Simulation summary

Q: What does rev-vdW-DF2 on r²SCAN+rVV10 geometries give for one Ta atom on free-standing monolayer 1H-WSe2 with a vacancy of one W and three of its Se neighbours (cut from the upper face) (remark: the same calculation in r2SCAN+rVV10 missed its lab check)?
A: The −ΔE_ads at the most stable site, relative to the free atom is 9.48 eV, the energy of the transition state for crossing the sheet, with the free atom as zero is -8.83 eV, the energy at the most stable site relative to an adatom on the pristine sheet is -7.66 eV and the energy change from an adatom on the pristine sheet to the transition state for crossing the sheet is -7.01 eV.

Q: What does r²SCAN+rVV10 give for an unsupported 5-cation-layer (111) slab cleaved from ferroelectric o-HfO2 (Pca21) (bulk P along [001], H2O surface density of 5 per 45 Å² on each of the two faces) (remark: not checked against measurements)?
A: The average cation Bader charge in cation layer 1 (counted from the positive polar surface) is 2.66 e, the average cation Bader charge in cation layer 2 (counted from the positive polar surface) is 2.66 e, the average cation Bader charge in cation layer 3 (counted from the positive polar surface) is 2.66 e, the average cation Bader charge in cation layer 4 (counted from the positive polar surface) is 2.66 e and the average cation Bader charge in cation layer 5 (counted from the positive polar surface) is 2.67 e.

Q: What does LAK on r²SCAN geometries give for an O atom (bonded to 2 In, 1 Ga and 1 Zn at 1.91 to 2.44 Å) in a-InGaZnO4 (quenched structure 7, no defects) (remark: such values missed their lab check; a learned potential made the glass)?
A: The ¹⁷O quadrupolar coupling constant C_Q is -3.38 MHz.

Q: What does r²SCAN on r²SCAN+rVV10 geometries give for bromine-doped 2H-MoSe2 (P63/mmc) at a doping concentration of 2.0×10²¹ cm⁻³ (6.25% of Se sites) (periodically doped bulk layered solid, neutral dopants, cell held at the pristine r2SCAN+rVV10 size and shape, no spin-orbit interaction) (remark: not checked against measurements)?
A: The Br character at the bottom of the conduction band is 3.9 % and the minority-spin CBM minus majority-spin CBM is 0.141 eV.

Task: estimate the HSE06 on r²SCAN geometries result for an In atom (neighbours O at 2.11, 2.15, 2.15, 2.19 and 2.25 Å; H at 2.17 Å; nearest metal Ga at 2.99 Å; 2.17 Å from the defect) at interstitial H (charge 0; as H on metal; nearest metals Zn at 1.9 Å, In at 2.2 Å, Ga at 2.2 Å, Ga at 3.1 Å and Ga at 3.3 Å) in amorphous In-Ga-Zn-O (In:Ga:Zn = 1:3:2) (remark: a learned potential made the glass; the structure isn't a minimum in HSE06; this form is never the stable one in HSE06).
Answer: local s spin magnetization inside the PAW sphere -0.009 electrons, spin-up minus spin-down p occupancy of the atom's PAW sphere -0.006 electrons and l = 2 spin population in the atom's PAW augmentation sphere 0.005 electrons

Q: What does B2GP-PLYP-D3(BJ)//ωB97X-D3(BJ) give for the gas-phase dissociative electron attachment e⁻ + Si(SiH3)Cl → Si(SiH3)⁻ + Cl (remark: not checked against measurements)?
A: The 0 K thermochemical threshold energy is 2.59 eV.

Q: What does ωB97X-D3(BJ) give for the gas-phase oxidative addition Rh(acac) + CH4 → RhH(acac)(CH3) (acac: acetylacetonate)?
A: The Rh Hirshfeld charge (product) is 0.45 e.

Q: What does r²SCAN give for an In atom (bonded to 5 O; to 6 O without the defect; 3.17 Å from the defect) at an O vacancy (charge +2; the missing O was bonded to 3 In; nearest metals In at 2.3 Å, In at 2.3 Å, In at 2.5 Å, In at 3.1 Å and In at 3.2 Å) in amorphous In-Ga-Zn-O (In:Ga:Zn = 10:1:1) (remark: not checked against measurements; a learned potential made the glass; without the cell's charged background, about 0.2 eV higher per unit of positive charge; with the core hole its sign may differ)?
A: The In 1s BE shift (initial state only) vs. mean In BE of the defect-free film is -0.11 eV and the initial-state ΔBE(In 1s) vs. the same atom without the defect is -0.12 eV.

Task: estimate the ωB97M-V/SMD//B3LYP-D4 result for Si–O bond cleavage in Si(OSiH3)2(OH)-OSiH3 (SiO2 cluster model) by HF with acetic acid in aqueous solution (extra explicit H2O: 3, etchant: 1 mol/L, preassociated, mechanism: associative) (remark: this method missed its lab check; the change with temperature is unreliable).
Answer: maximum Gibbs energy rise from the reactants or any minimum to a later transition state at 80 °C 62.6 kJ mol⁻¹ and lg(k/s⁻¹) per bond from Eyring theory at 80 °C and c(preassociated etchant) = 1 mol/L 3.6

Task: estimate the r²SCAN+rVV10 result for an unsupported (010) nanosheet comprising 6 cationic layers of m-ZrO2 (P21/c) (1 O adsorbed as peroxide per 27 Å² cell on each surface) (remark: not checked against measurements).
Answer: bulk-referenced out-of-plane strain between cation planes 1 and 2 (labeled from the surface, two-face average) -8.5 %, bulk-referenced out-of-plane strain between cation planes 2 and 3 (labeled from the surface, two-face average) 1.8 % and bulk-referenced out-of-plane strain between cation planes 3 and 4 (labeled from the surface, two-face average) -0.6 %

Task: estimate the r²SCAN on r²SCAN+rVV10 geometries result for a surface Ta atom (bonded to 5 N, and to O of the adsorbate; 0.5 Å below the adsorbate-free surface's top heavy atom) beside reacted H2O (split into OH (on Ta) and H (on N)) on structurally distorted (100)-oriented cubic TaN with a bare surface (coverage = 0.65/nm2) (remark: the thin slab distorts; the surface is metastable, as it has a lower form; other products may be lower).
Answer: Bader atomic charge q(Ta) in the electronic ground state 2.27 e and Bader charge of Ta with the core hole (hole charge included) 1.78 e

Q: What does RPBE give for the Ru vacancy at the Al-terminated Ru2Al3(001) surface (Os2Al3 structure) (unreconstructed, termination with the lowest surface energy) (remark: not checked against measurements; uses lower magnetic states in which it wasn't relaxed)?
A: The E_f^eff at 300 °C (relative to stoichiometric bulk) is 1.38 eV.

Q: What does HSE06 on r²SCAN geometries give for an O atom (bonded to 3 In at 2.13 to 2.20 Å) in amorphous In-Ga-Zn-O (In:Ga:Zn = 4:1:1) (quenched structure 4, no defects) (remark: such values missed their lab check; a learned potential made the glass)?
A: The ¹⁷O quadrupolar coupling constant C_Q is 1.84 MHz.

Q: What does PBEsol ΔSCF on r²SCAN+rVV10 geometries give for a C atom (bonded to 2 H, N and C; one of 4 alike) of gaseous tetrakis(ethylmethylamido)hafnium (Hf(NEtMe)4) (gas phase, single molecule) (remark: its lab check passed, but lacked some of these elements)?
A: The EB(C 1s) (E_vac = 0, calibrated to one experimental line) is 290.84 eV and the C 1s CLS relative to C coordinated to 4 H in an isolated CH4 molecule is 0.00 eV.

Task: estimate the r²SCAN result for a defect pair of nitrogen incorporated on the oxygen sublattice and silicon incorporated on the indium sublattice in bixbyite diindium trioxide (charge 0, C1 symmetry, local vibrational mode: the 5th highest of 7 found about its light atoms) (remark: its lab check passed, but had no case like this; the structure may be metastable in r2SCAN).
Answer: Δω_harm (¹⁴N → ¹⁵N at the defect N) -0.6 cm^-1 and harmonic vibrational frequency shift on substituting ³⁰Si for the defect's ²⁸Si -3.9 cm^-1

Task: estimate the harmonic free energies on RPBE//rev-vdW-DF2 result for hydrogen adatom layer on the HfN(100) surface exposing both hafnium and nitrogen (simulation cell of 1.03 nm² in the surface plane) (remark: not checked against measurements; rough, and ignores reactions).
Answer: thermodynamic equilibrium coverage (T = 200 °C, p = 10 Pa H2) 0.0 per nm², thermodynamic equilibrium coverage (T = 300 °C, p = 10 Pa H2) 0.0 per nm² and thermodynamic equilibrium coverage (T = 400 °C, p = 10 Pa H2) 0.0 per nm²

Q: What does optB88-vdW//PBE0-D3(BJ) give for the gas-phase reaction TaH3Cp2 → TaH2Cp2 + H (remark: not checked against measurements)?
A: The ΔH_298K of reaction is 271.5 kJ mol⁻¹.

Q: What does transition-state theory on r²SCAN+rVV10 give for bis(acetylacetonato)dioxomolybdenum adsorbed on β-Si3N4(0001) with 6.0 OH/nm² and 6.0 NH/nm² (lateral cell area 1.50 nm², under 10 Pa of gas) (remark: not checked against measurements; the slab has a lower form)?
A: The log10 of the equilibrium site occupancy (fraction of sites) by the intact molecule at 250 °C, neglecting reactions is -2.9.

Q: What does r²SCAN give for RuAl (space group Pm-3m) (under a constant hydrostatic pressure of 8 GPa, in tension along [111], other stresses relaxed, stress and strain counted from the hydrostatic state) (remark: not checked against measurements; run without spin, though a magnetic state lies lower at the highest stress; in r2SCAN an instability sets in before the peak)?
A: The ideal tensile strength (ITS, first local maximum in true stress) is 28.5 GPa and the nominal tensile strain at the stress maximum is 17.5 %.

Task: estimate the r²SCAN+rVV10 result for the etch step (*Si)SiBr3 + Br(g) → *Si• + SiBr4(g) (Br• breaking the last Si-Si back bond) on Si(111), with one H on each top Si atom (1.15 nm² cell) (remark: this method missed its lab check on barriers; a barrierless path may exist; its electronic state is in doubt; semilocal DFT tends to lower or remove radicals' barriers; without the halogen atom's spin-orbit coupling).
Answer: energy of the transition state relative to the isolated reactants 0.04 eV

Task: estimate the GGA-PBEsol result for 3-atom tungsten cluster on the (111) surface of silver (most stable configuration found, no reaction with the surface) (remark: the same calculation in r2SCAN+rVV10 missed its lab check; rests on an intact structure that is metastable against reacting with the surface).
Answer: energy released per atom when isolated adatoms aggregate into the cluster (positive if exothermic) 2.95 eV, binding energy of one atom to the rest of the adsorbed cluster, relative to an isolated adatom (positive if bound) 4.61 eV, energy per atom relative to the bulk metal 3.45 eV and cluster binding energy per atom with respect to atoms in vacuum (> 0 if bound) 5.70 eV

Q: What does r²SCAN+rVV10 give for Ga-doped tetragonal (P42/nmc) Hf0.5Zr0.5O2 with Ga on 6.25% of cation sites and compensating vacancies on 1.56% of O sites (polar-phase (001) in-plane lattice, ε∥ = -1%, this phase in its lowest-energy epitaxial orientation, single quasirandom Hf15Zr15Ga2O63 supercell)?
A: The effective number of nearest neighbors of O is 3.2 and the average bond length of O is 2.115 Å.

Task: estimate the HSE06 on r²SCAN geometries result for an O atom (bonded to 3 In and 1 Ga; 3.67 Å from the defect) at an O vacancy holding one H (charge -1; as H on metal; the missing O was bonded to 1 In and 2 Zn; nearest metals Zn at 1.9 Å, Zn at 2.2 Å, In at 2.4 Å, In at 2.8 Å and Zn at 3.1 Å) in amorphous In-Ga-Zn-O (In:Ga:Zn = 2:1:3) (remark: such values missed their lab check; a learned potential made the glass; it may ionize in a larger cell; metals trap two of the electrons, and in HSE06 such forms are almost never as stable as charge +1).
Answer: ¹⁷O quadrupolar coupling constant C_Q -2.94 MHz

Q: What does r²SCAN give for nitrogen substituting for oxygen in amorphous indium gallium zinc oxide (In:Ga:Zn = 1:1:2) (fourfold O site in the pristine host with Ga at 1.88 Å and Zn at 2.02, 2.07 and 2.08 Å, EF = EC, ½N2 and ½O2 as references) (remark: a learned potential made the glass; not checked against measurements, and a related check on crystals missed; a single hole may be bound too weakly; one site in one model; may include the glass's own relaxation)?
A: The formation energy in charge state 0 is 4.46 eV.

Task: estimate the harmonic transition-state theory on RPBE//rev-vdW-DF2 result for the reaction CCCCC* → CCCC* + C* on Ir(211).
Answer: log₁₀ of the forward rate constant kf (s⁻¹) at 200 °C -2.5, log₁₀ of the forward rate constant kf (s⁻¹) at 300 °C 0.2, log₁₀ of the forward rate constant kf (s⁻¹) at 400 °C 2.0 and common logarithm of the rate constant of the back reaction in s⁻¹ per site, at 300 °C and unit coverages -0.2

Task: estimate the scalar-relativistic ωB97M-V result for a neutral Mg atom interacting with a neutral Br atom in vacuum (lowest state found, E(AB) − E(A) − E(B)) (remark: not checked against measurements; the basis may hold a barely bound electron too tightly).
Answer: interaction potential at an internuclear distance of 0.6 Å 507.8 eV

Task: estimate the r²SCAN+rVV10 result for As on W's site in 2H-WSe2 (space group P63/mmc) (remark: this charge state isn't settled).
Answer: nearest-neighbour As–Se distance, charge state -2 2.53 Å and off-center displacement of As (charge state -2) 0.56 Å

Task: estimate the r²SCAN+rVV10//PBE0-D3(BJ) result for the gas-phase reaction IrO3 → IrO2 + O (remark: not checked against measurements).
Answer: ΔH_298K of reaction 482.8 kJ mol⁻¹

Q: What does r²SCAN+rVV10 give for a full inhibitor layer of acetylacetone (enol) (bound by Hacac + OH* → C5H7O2* + H2O) on methylated amorphous SiO2 as a model for SiOCH, with 2.8 Si–CH3 nm⁻² and 1.4 OH nm⁻² (in-plane cell area 1.45 nm², areal density of 0.7 molecules/nm²) (remark: another form might fill its gaps; one patch of a glass that a learned potential made; the slab may have a lower form; this layer may not form)?
A: The fractional surface coverage by the molecules' van der Waals spheres is 0.25, the diameter of the largest pinhole in the layer is 8.6 Å and the average height of each molecule's highest atom above the surface is 2.1 Å.

Q: What does r²SCAN give for substitutional Ti on Si sites at the (110) twin boundary of MnP-type NiSi (solute on the Si site 1.9 Å away from the interface plane, boundary area of 0.68 nm² per solute atom) (remark: not checked against measurements)?
A: The energy change on moving the solute from a substitutional site in bulk NiSi to the segregation site is -0.29 eV.

Q: What does GGA-PBEsol give for diffusion of the Al self-interstitial along the Σ5 (310)[001] symmetric tilt grain boundary in θ-CuAl2 (remark: not checked against measurements; may depend on the cell's width; the defect's lowest form includes an antisite, and might come apart)?
A: The excess migration barrier over bulk for the easiest direction is 0.16 eV and the migration barrier in the easiest direction minus the bulk's, plus the segregation energy is -0.82 eV.

Task: estimate the ωB97M-V//ωB97X-D3(BJ) result for the gas-phase ion-pair dissociation e⁻ + SiH3(OH) → SiH2(OH)⁺ + H⁻ + e⁻ (remark: not checked against measurements).
Answer: 0 K thermochemical threshold energy 10.36 eV